Simulation summary

| Formula | System | Method | Remark | Result |
|---|---|---|---|---|
| OH-terminated amorphous SiO2 (4.1 OH nm⁻²) | reaction O-H* + BuCN → O-(BuCN·H)* (BuCN = pentanenitrile), 1.45 nm² of surface per supercell | r2SCAN+rVV10 | one patch of a glass that a learned potential made; the slab has a lower form | H-N distance at the transition state (a bond that the reaction forms) 1.16 Å; C-O distance at the transition state (a bond that the reaction forms) 2.01 Å; O-H distance at the transition state (a bond that the reaction breaks) 1.35 Å; lower bound on the transition state's imaginary frequency 820 cm-1; zero-point correction to the transition-state energy (relative to the separated reactants) -0.12 eV |
| hydroxylated HfO2 (monoclinic) (-111), 2.3 terminal + 2.3 bridging OH/nm^2 | reaction O-H* + Zr(NMe2)4 → O-Zr(NMe2)3* + HNMe2 (first ligand exchange), slab model with a 1.31 nm² lateral cell | r2SCAN+rVV10 | - | H-N distance at the transition state (a bond that the reaction forms) 1.41 Å; Zr-O distance at the transition state (a bond that the reaction forms) 2.15 Å; O-H distance at the transition state (a bond that the reaction breaks) 1.14 Å; Zr-N distance at the transition state (a bond that the reaction breaks) 2.32 Å; lower bound on the transition state's imaginary frequency 467 cm-1 |
| H–Si(110) (every top-layer Si singly H-terminated) | reaction Si-H* + SiMe3(NMe2) → Si-SiMe3* + HNMe2 (SiMe3(NMe2) = (dimethylamino)trimethylsilane), 1.25 nm² of surface per supercell | r2SCAN+rVV10 | the saddle covers only part of the step | H-N distance at the transition state (a bond that the reaction forms) 1.02 Å; Si-Si distance at the transition state (a bond that the reaction forms) 2.67 Å; Si-H distance at the transition state (a bond that the reaction breaks) 2.86 Å; Si-N distance at the transition state (a bond that the reaction breaks) 2.24 Å; lower bound on the transition state's imaginary frequency 68 cm-1; zero-point correction to the transition-state energy (relative to the separated reactants) 0.22 eV |
| clean TiN(100) surface | reaction NMe3 → C3H8N* + H* (by C-H scission, with the H going to the surface's N; NMe3 = trimethylamine), 1.16 nm² of surface per supercell | r2SCAN+rVV10 | - | H-N distance at the transition state (a bond that the reaction forms) 1.18 Å; C-H distance at the transition state (a bond that the reaction breaks) 1.56 Å; lower bound on the transition state's imaginary frequency 714 cm-1 |
| NH2/NH-terminated β-Si3N4(0001) (6.0 NH2 nm⁻², 6.0 NH nm⁻²) | reaction N-H* + SiMe3(NMe2) → N-SiMe3* + HNMe2 (first ligand exchange), slab model with a 1.50 nm² lateral cell | r2SCAN+rVV10 | - | H-N distance at the transition state (a bond that the reaction forms) 1.08 Å; Si-N distance at the transition state (a bond that the reaction forms) 2.34 Å; N-H distance at the transition state (a bond that the reaction breaks) 1.67 Å; Si-N distance at the transition state (a bond that the reaction breaks) 1.90 Å; lower bound on the transition state's imaginary frequency 143 cm-1 |
| AlN(0001) with 0.75 ML NH2 + 0.25 ML NH3 on the surface Al atoms | reaction N-H* + Hf(NMe2)4 → N-Hf(NMe2)3* + HNMe2 (Hf(NMe2)4 = tetrakis(dimethylamido)hafnium), 1.00 nm² of surface per supercell | r2SCAN+rVV10 | crowded by its periodic images; the polar slab has an unscreened field | H-N distance at the transition state (a bond that the reaction forms) 1.22 Å; Hf-N distance at the transition state (a bond that the reaction forms) 2.54 Å; N-H distance at the transition state (a bond that the reaction breaks) 1.39 Å; Hf-N distance at the transition state (a bond that the reaction breaks) 2.23 Å; lower bound on the transition state's imaginary frequency 575 cm-1; zero-point correction to the transition-state energy (relative to the separated reactants) 0.01 eV |
| bare Mo(110) surface | reaction N2H4 → NHNH2* + H* (dissociative adsorption), slab model with a 1.12 nm² lateral cell | r2SCAN+rVV10 | - | H-N distance at the transition state (a bond that the reaction breaks) 1.30 Å; lower bound on the transition state's imaginary frequency 1254 cm-1 |
| amorphous Si2N2O with surface coverages of 1.7 nm⁻² for NH2, 3.4 nm⁻² for OH and 3.4 nm⁻² for NH | reaction N-H* + SiMe3(NMe2) → N-SiMe3* + HNMe2 (SiMe3(NMe2) = (dimethylamino)trimethylsilane), 1.18 nm² of surface per supercell | r2SCAN+rVV10 | one patch of a glass that a learned potential made; the slab has a lower form | H-N distance at the transition state (a bond that the reaction forms) 1.02 Å; Si-N distance at the transition state (a bond that the reaction forms) 2.28 Å; N-H distance at the transition state (a bond that the reaction breaks) 2.09 Å; lower bound on the transition state's imaginary frequency 64 cm-1 |
| amorphous InGaZnO4 with a surface OH concentration of 6.9 per nm² | reaction O-Zr(NMe2)3* + H2O → O-Zr(NMe2)2(OH)* + HNMe2 (co-reactant's ligand exchange; following O-H* + Zr(NMe2)4 → O-Zr(NMe2)3* + HNMe2; the grafted Zr is bonded to one O and one OH of the surface), slab model with a 1.16 nm² lateral cell | r2SCAN+rVV10 | one patch of a glass that a learned potential made | H-N distance at the transition state (a bond that the reaction forms) 1.39 Å; Zr-O distance at the transition state (a bond that the reaction forms) 2.36 Å; O-H distance at the transition state (a bond that the reaction breaks) 1.14 Å; Zr-N distance at the transition state (a bond that the reaction breaks) 2.24 Å; lower bound on the transition state's imaginary frequency 650 cm-1 |
| Cu2O(100) with 5.6×10¹⁴ cm⁻² bridging OH (copper native oxide model) | reaction C6H6N* + H* → aniline at a full inhibitor layer of aniline (bound by aniline + OH* → C6H6N* + H2O; 4.2 per nm²), 1.43 nm² of surface per supercell | r2SCAN+rVV10 | - | H-N distance at the transition state (a bond that the reaction forms) 1.24 Å; O-H distance at the transition state (a bond that the reaction breaks) 1.29 Å; N-Cu distance at the transition state (a bond that the reaction breaks, shorter of two) 1.98 Å; N-Cu distance at the transition state (a bond that the reaction breaks, longer of two) 3.72 Å; lower bound on the transition state's imaginary frequency 998 cm-1; zero-point correction to the activation barrier -0.12 eV |
| 4H-SiC(0001), with one H on each top Si atom | reaction Si-H* + SiMe3(NMe2) → Si-SiMe3* + HNMe2 (ligand exchange on a hydrogen-ended surface), slab model with a 0.98 nm² lateral cell | r2SCAN+rVV10 | on the hexagonally stacked one of this polytype's two terraces | H-N distance at the transition state (a bond that the reaction forms) 1.02 Å; Si-Si distance at the transition state (a bond that the reaction forms) 3.16 Å; Si-H distance at the transition state (a bond that the reaction breaks) 3.04 Å; Si-N distance at the transition state (a bond that the reaction breaks) 2.26 Å; lower bound on the transition state's imaginary frequency 100 cm-1 |
| pristine Co(0001) | reaction C6H6N* + H2O → aniline + OH* at a full inhibitor layer of aniline (bound by aniline → C6H6N* + ½ H2; 2.0 per nm²), 1.47 nm² of surface per supercell | r2SCAN+rVV10 | an unconfirmed saddle; the reference surface isn't in its lowest form; the saddle covers only part of the step; the top comes before the co-reactant splits | H-N distance at the transition state (a bond that the reaction forms) 1.77 Å; O-H distance at the transition state (a bond that the reaction breaks) 1.00 Å; N-Co distance at the transition state (a bond that the reaction breaks, shorter of two) 2.04 Å; N-Co distance at the transition state (a bond that the reaction breaks, longer of two) 3.30 Å; C-Co distance at the transition state (a bond that the reaction breaks, shortest of 6) 2.08 Å; C-Co distance at the transition state (a bond that the reaction breaks, longest of 6) 2.61 Å |
| OH-terminated amorphous TiO2 (4.1 OH nm⁻²) | reaction C6H6N* + H2O → aniline + OH* at a full inhibitor layer of aniline (bound by aniline + OH* → C6H6N* + H2O; 2.7 per nm²), 1.46 nm² of surface per supercell | r2SCAN+rVV10 | one patch of a glass that a learned potential made | H-N distance at the transition state (a bond that the reaction forms) 1.39 Å; O-Ti distance at the transition state (a bond that the reaction forms) 2.17 Å; O-H distance at the transition state (a bond that the reaction breaks) 1.12 Å; N-Ti distance at the transition state (a bond that the reaction breaks) 2.16 Å; lower bound on the transition state's imaginary frequency 671 cm-1; zero-point correction to the transition-state energy (relative to the separated reactants) 0.00 eV |
| hydroxylated monoclinic ZrO2(001) with 7.5 bridging OH/nm² | reaction O-H* + O-Hf(C5H5)(NMe2)2* → (O)2Hf(C5H5)(NMe2)* + HNMe2 (later ligand exchange; following O-H* + HfCp(NMe2)3 → O-Hf(C5H5)(NMe2)2* + HNMe2; the grafted Hf is bonded to two O and one OH of the surface), slab model with a 1.07 nm² lateral cell | r2SCAN+rVV10 | - | H-N distance at the transition state (a bond that the reaction forms) 1.41 Å; O-H distance at the transition state (a bond that the reaction breaks) 1.15 Å; Hf-N distance at the transition state (a bond that the reaction breaks) 2.30 Å; lower bound on the transition state's imaginary frequency 645 cm-1 |